Calculated properties

When CeNF (space group R-3m) (on the lattice of ThNF) is calculated with r2SCAN, the elastic modulus C13 is 40.93 GPa, the elastic modulus C33 is 68.32 GPa, the elastic modulus C44 is 56.85 GPa, the Poisson's ratio (Voigt–Reuss–Hill average) is 0.222, the longitudinal wave velocity of the polycrystalline aggregate is 4.452 km/s and the v_t (polycrystal) is 2.661 km/s. When Li (lithium) (space group I4/mmm, no. 139) is calculated with rev-vdW-DF2, the elastic modulus C13 is 12.55 GPa, the elastic modulus C33 is 16.51 GPa, the elastic modulus C44 is 11.72 GPa, the Poisson's ratio (Voigt–Reuss–Hill average) is 0.315, the longitudinal wave velocity of the polycrystalline aggregate is 6.160 km/s and the v_t (polycrystal) is 3.200 km/s. In experiments on Li (Im-3m), the longitudinal speed of sound is 6000 m/s. In experiments on Li (bcc, Im-3m), the Poisson's ratio is 0.362 (298 K, annealed). In experiments on Li (phase not stated), the transverse speed of sound is 2820 m/s (83 K). We ran PBEsol on Mo2NiCo (space group P4/mmm, no. 123) (remark: doubtful) and found that its elastic modulus C13 is 200.1 GPa, its elastic modulus C33 is 398.9 GPa, its elastic modulus C44 is 172.4 GPa and its Poisson's ratio (Voigt–Reuss–Hill average) is 0.307. We ran PBEsol on Mg2AgAlTe4 (space group I-42m, no. 121) and found that its elastic modulus C13 is 36.32 GPa, its elastic modulus C33 is 53.19 GPa, its elastic modulus C44 is 18.00 GPa, its Poisson's ratio (Voigt–Reuss–Hill average) is 0.353, its longitudinal wave velocity of the polycrystalline aggregate is 3.642 km/s and its v_t (polycrystal) is 1.734 km/s. When KScTe2 (space group R-3m) is calculated with r2SCAN, the elastic modulus C13 is 19.35 GPa, the elastic modulus C33 is 55.32 GPa, the elastic modulus C44 is 21.89 GPa, the Poisson's ratio (Voigt–Reuss–Hill average) is 0.240, the longitudinal wave velocity of the polycrystalline aggregate is 3.760 km/s and the v_t (polycrystal) is 2.199 km/s. When RbY2TlSe4 (space group P-6m2) is calculated with PBEsol, the elastic modulus C13 is 26.11 GPa, the elastic modulus C33 is 74.83 GPa, the elastic modulus C44 is 24.73 GPa, the Poisson's ratio (Voigt–Reuss–Hill average) is 0.259, the longitudinal wave velocity of the polycrystalline aggregate is 3.599 km/s and the v_t (polycrystal) is 2.052 km/s. We ran r2SCAN on AgSc2AsSe2 (space group I-4m2) and found that its elastic modulus C13 is 49.24 GPa, its elastic modulus C33 is 55.77 GPa, its elastic modulus C44 is 9.88 GPa, its Poisson's ratio (Voigt–Reuss–Hill average) is 0.426, its longitudinal wave velocity of the polycrystalline aggregate is 3.899 km/s and its v_t (polycrystal) is 1.402 km/s. We ran PBEsol on Fe2CoPt2Ni (space group P4mm, no. 99) and found that its elastic modulus C13 is 174.4 GPa, its elastic modulus C33 is 313.9 GPa, its elastic modulus C44 is 135.4 GPa, its largest on-site spin moment is 2.853 μ_B, its Poisson's ratio (Voigt–Reuss–Hill average) is 0.294 and its longitudinal wave velocity of the polycrystalline aggregate is 5.245 km/s. We ran r2SCAN on Ca3SeO6 (space group R-3, no. 148) and found that its elastic modulus C13 is 67.98 GPa, its elastic modulus C33 is 222.7 GPa, its elastic modulus C44 is 50.97 GPa, its Poisson's ratio (Voigt–Reuss–Hill average) is 0.299, its longitudinal wave velocity of the polycrystalline aggregate is 7.136 km/s and its v_t (polycrystal) is 3.824 km/s. When Fe9Co2Ni (space group P4/mmm, no. 123) is calculated with r2SCAN, the elastic modulus C13 is 138.1 GPa, the elastic modulus C33 is 282.2 GPa, the elastic modulus C44 is 130.3 GPa, the largest on-site spin moment is 2.954 μ_B, the Poisson's ratio (Voigt–Reuss–Hill average) is 0.271 and the longitudinal wave velocity of the polycrystalline aggregate is 6.255 km/s. We ran PBEsol on CsIrS2 (space group R3m) and found that its elastic modulus C13 is 40.74 GPa, its elastic modulus C33 is 109.8 GPa, its elastic modulus C44 is 32.03 GPa, its Poisson's ratio (Voigt–Reuss–Hill average) is 0.271, its longitudinal wave velocity of the polycrystalline aggregate is 4.239 km/s and its v_t (polycrystal) is 2.376 km/s. We ran r2SCAN on Gd2MnIr4As3 (space group P-4m2, no. 115) and found that its elastic modulus C13 is 135.4 GPa, its elastic modulus C33 is 241.3 GPa, its elastic modulus C44 is 61.81 GPa, its largest on-site spin moment is 7.061 μ_B, its Poisson's ratio (Voigt–Reuss–Hill average) is 0.335 and its longitudinal wave velocity of the polycrystalline aggregate is 4.461 km/s. When LiTaF6 (space group P42/mcm) is calculated with r2SCAN, the elastic modulus C13 is 18.99 GPa, the elastic modulus C33 is 59.53 GPa, the elastic modulus C44 is 9.89 GPa, the Poisson's ratio (Voigt–Reuss–Hill average) is 0.346, the longitudinal wave velocity of the polycrystalline aggregate is 3.227 km/s and the v_t (polycrystal) is 1.567 km/s. When Na2HCl (space group P4/mmm, no. 123) is calculated with LDA, the elastic modulus C13 is 10.76 GPa, the elastic modulus C33 is 63.29 GPa, the elastic modulus C44 is 13.75 GPa, the Poisson's ratio (Voigt–Reuss–Hill average) is 0.237, the longitudinal wave velocity of the polycrystalline aggregate is 5.315 km/s and the v_t (polycrystal) is 3.120 km/s. When HgSbAs (space group P3m1, no. 156) is calculated with PBEsol, the elastic modulus C13 is 31.26 GPa, the elastic modulus C33 is 48.38 GPa, the elastic modulus C44 is 18.08 GPa, the Poisson's ratio (Voigt–Reuss–Hill average) is 0.313, the longitudinal wave velocity of the polycrystalline aggregate is 2.693 km/s and the v_t (polycrystal) is 1.404 km/s. When SrCaS4 (space group P4/nbm, no. 125) is calculated with PBEsol, the elastic modulus C13 is 27.52 GPa, the elastic modulus C33 is 102.3 GPa, the elastic modulus C44 is 32.23 GPa, the median optical excitation energy is 5.542 eV, the Poisson's ratio (Voigt–Reuss–Hill average) is 0.252 and the longitudinal wave velocity of the polycrystalline aggregate is 5.644 km/s. We ran HSE12s on Cu2AlGaO4 (space group R-3m, no. 166) and found that its elastic modulus C13 is 95.63 GPa, its elastic modulus C33 is 564.6 GPa, its elastic modulus C44 is 30.73 GPa, its Poisson's ratio (Voigt–Reuss–Hill average) is 0.325, its longitudinal wave velocity of the polycrystalline aggregate is 6.980 km/s and its v_t (polycrystal) is 3.557 km/s. When GaSnO3 (space group P-31m) is calculated with PBEsol, the elastic modulus C13 is 55.81 GPa, the elastic modulus C33 is 141.1 GPa, the elastic modulus C44 is 20.40 GPa, the Poisson's ratio (Voigt–Reuss–Hill average) is 0.335, the longitudinal wave velocity of the polycrystalline aggregate is 5.318 km/s and the v_t (polycrystal) is 2.649 km/s. When LaBiCu2O4 (space group P-3m1, no. 164) is calculated with GAM, the elastic modulus C13 is 66.79 GPa, the elastic modulus C33 is 175.9 GPa, the elastic modulus C44 is 12.42 GPa, the Poisson's ratio (Voigt–Reuss–Hill average) is 0.371, the longitudinal wave velocity of the polycrystalline aggregate is 4.529 km/s and the v_t (polycrystal) is 2.050 km/s. When VAg6In (space group P4/mmm, no. 123) is calculated with PBEsol (remark: not the ground state), the elastic modulus C13 is 104.2 GPa, the elastic modulus C33 is 123.8 GPa, the elastic modulus C44 is 60.14 GPa, the largest on-site spin moment is 2.623 μ_B, the Poisson's ratio (Voigt–Reuss–Hill average) is 0.371 and the longitudinal wave velocity of the polycrystalline aggregate is 3.939 km/s. When Rb2SiH5F (space group I4mm, no. 107) is calculated with r2SCAN, the elastic modulus C13 is 12.41 GPa, the elastic modulus C33 is 28.57 GPa, the elastic modulus C44 is 10.08 GPa, the Poisson's ratio (Voigt–Reuss–Hill average) is 0.280, the longitudinal wave velocity of the polycrystalline aggregate is 3.498 km/s and the v_t (polycrystal) is 1.935 km/s. We ran PBEsol on Li3AcAs2 (space group P-3m1, no. 164) and found that its elastic modulus C13 is 22.81 GPa, its elastic modulus C33 is 116.2 GPa, its elastic modulus C44 is 40.23 GPa, its Poisson's ratio (Voigt–Reuss–Hill average) is 0.197, its longitudinal wave velocity of the polycrystalline aggregate is 4.309 km/s and its v_t (polycrystal) is 2.646 km/s. We ran PBEsol on Mn5FeCo4 (space group P4/mmm, no. 123) and found that its elastic modulus C13 is 183.5 GPa, its elastic modulus C33 is 328.2 GPa, its elastic modulus C44 is 154.3 GPa, its largest on-site spin moment is 2.735 μ_B, its Poisson's ratio (Voigt–Reuss–Hill average) is 0.290 and its longitudinal wave velocity of the polycrystalline aggregate is 6.687 km/s. We ran r2SCAN on Bi2Sb4O8BrCl (space group I4/mmm) and found that its elastic modulus C13 is 35.55 GPa, its elastic modulus C33 is 88.70 GPa, its elastic modulus C44 is 22.63 GPa, its Poisson's ratio (Voigt–Reuss–Hill average) is 0.286, its longitudinal wave velocity of the polycrystalline aggregate is 4.216 km/s and its v_t (polycrystal) is 2.307 km/s.